Calculated properties

r²SCAN+SOC predicts that HfPd₈ (I4/mmm) (uniaxial strain ε = +3% along [001]) has a volume of 15.4 Å^3/atom.
DFT (LDA) predicts that CSi₂ (P3m1) has a density of states N(E) averaged over approximately E_F ± 0.4 eV of 0.197 states/eV per atom.
LDA (VWN) gives Pd₂PtNi₉ (P4/mmm) a density of states N(E) averaged over approximately E_F ± 0.4 eV of 1.585 states/eV per atom, a spin polarization near the Fermi level of -51.39 % and a maximum local spin moment of 0.686 Bohr magnetons.
optB88-vdW gives α-CdP₂ ((100)-plane biaxial strain: +1%) a conduction-band effective mass of 0.53 m₀.
r²SCAN+D3(BJ) predicts that TaTi₂Se₄Te₂ (P3m1) has a calculated density of 6.389 g/cm³, an average nearest-neighbor distance ⟨d_NN⟩ of 2.649 Å, an a of 3.551 Å, a unit cell dimension c of 20.18 Å and an average of the 6 shortest interatomic distances from the Ti site of 2.588 Å.
DFT-r2SCAN gives BaSrCa2Bi2O (I4mm) a single-crystal elastic constant C33 of 59.36 GPa, a single-crystal elastic constant C44 of 22.57 GPa, a Poisson's ratio (Voigt–Reuss–Hill average) of 0.221, a longitudinal sound velocity v_l (polycrystalline) of 3.665 km s⁻¹, a polycrystalline shear wave velocity of 2.194 km s⁻¹ and a Debye temperature from elastic constants of 231.7 K.
DFT-r2SCAN predicts that La2Y3PdPt (P-1) (+1.5% biaxial strain in the (001) plane, other dimensions held) has a density of states N(E) averaged over approximately E_F ± 0.4 eV of 1.170 states/eV per atom, a total energy per atom referenced to zero strain of 4.433 meV per atom and a mean biaxial stress (tension positive) of 1.583 GPa.
DFT-PBEsol predicts that TiPt₃Cu₂ (Cmmm) has a softest optical mode frequency at q = 0 (negative if unstable) of 88.53 1/cm.
MGGAC gives LiNbO3-type MgTiO3 (R3c) (+2.25% uniaxial strain along [1-100], other dimensions held) (remark: doubtful) a conduction-band effective mass of 2.00 m₀.
HSE06+D3(BJ) predicts that C₂H₁₀N₂O₅ (P2₁2₁2) (external pressure of 4 GPa) (remark: without LO-TO splitting) has a highest phonon wavenumber at q = 0 (without LO–TO splitting) of 3392 1/cm.
DFT-HSE06 gives MnIn₂SnO₆ (R3) (+3% equibiaxial strain in (10-10), other strain components zero) a computed band gap of 1.39 eV.
DFT-r2SCAN predicts that Sc₂TiAs₃ (P-3m1) has a volume of 19.4 Å^3/atom.
DFT-PBEsol gives BeMg₃SeTe₃ (Amm2) a polycrystalline shear wave velocity of 1.996 km s⁻¹ and a Debye temperature from elastic constants of 218.3 K.
GAM predicts that Hg4STe3 (P3m1) has a formation energy from the elements of 0.01 eV atom⁻¹.
DFT-PBEsol gives CoCu₃Al₆ (P3m1) a formation energy from the elements of -0.32 eV atom⁻¹.
optB88-vdW gives BaPb₃ (R-3m) ((0001)-plane biaxial strain: +1.6%) a density of states N(E) averaged over approximately E_F ± 0.4 eV of 0.540 states/eV per atom, a total energy per atom referenced to zero strain of 3.039 meV per atom and a mean biaxial stress (tension positive) of 0.789 GPa.